cubic ordered PuAs0.25P0.75 in Pm-3m was studied in r²SCAN, where its magnetic moment per atom equals 2.49 μ_B/atom.